Simulation summary

Tl3TeBr (space group C2/m), +1.5% biaxial strain in the (100) plane by PBEsol → strain energy E_s 0.821 meV per atom, average in-plane stress (tensile positive) 0.229 GPa
ordered In0.5Al0.5Sb (space group No. 115), (001) biaxial strain, ε = -1.6% by LAK → strain energy E_s 5.332 meV per atom, average in-plane stress (tensile positive) -1.282 GPa
palmierite-type Ba3V2O8, (0001) biaxial strain, ε = -1.5% by PBEsol → strain energy E_s 2.805 meV per atom, average in-plane stress (tensile positive) -1.979 GPa
lithium thallium aluminum selenide (Li2TlAlSe4) (space group No. 82), -3% equibiaxial strain in (001), other strain components zero by vdW-DF-C09 → strain energy E_s 10.73 meV per atom, average in-plane stress (tensile positive) -2.459 GPa
LiLuC2O6 (space group No. 148), +2.4% [0001] uniaxial strain by MACE-MPA-0 (machine-learned potential) → strain energy E_s 1.645 meV per atom, longitudinal stress in uniaxial tension (+) or compression (−) 2.030 GPa
ordered Ta0.5Nb0.5Mo3 (space group No. 123), (100) biaxial strain, ε = -1% by PET-MAD-S 1.6 (machine-learned potential) → strain energy E_s 2.805 meV per atom, average in-plane stress (tensile positive) -2.899 GPa
CaAgSeCl (space group No. 166), +3% equibiaxial strain in (0001), other strain components zero by MACE-MPA-0+D3(BJ) (machine-learned potential) → strain energy E_s 12.74 meV per atom, average in-plane stress (tensile positive) 2.619 GPa
potassium indium bromide (K3InBr4) (space group No. 139), (001) biaxial strain, ε = +2.4% by r2SCAN+SOC → strain energy E_s 5.020 meV per atom, average in-plane stress (tensile positive) 0.864 GPa
InAlB2N4 (space group Pm), -0.75% uniaxial strain along [001] by PBEsol → strain energy E_s 0.674 meV per atom, longitudinal stress in uniaxial tension (+) or compression (−) -2.985 GPa
HfPtSe3Te (space group No. 156), (0001) biaxial strain, ε = +1.5% by r2SCAN+D3(BJ) → strain energy E_s 5.155 meV per atom, average in-plane stress (tensile positive) 2.162 GPa
CaGe4O9 (space group No. 5), (010) biaxial strain, ε = -1% by rigid-ion Morse (force field) → strain energy E_s 1.781 meV per atom, average in-plane stress (tensile positive) -2.197 GPa
tin bismuth sulfide (SnBi4S7) (space group No. 164), -1.2% [11-20] uniaxial strain by vdW-DF2 → strain energy E_s 0.859 meV per atom, longitudinal stress in uniaxial tension (+) or compression (−) -0.771 GPa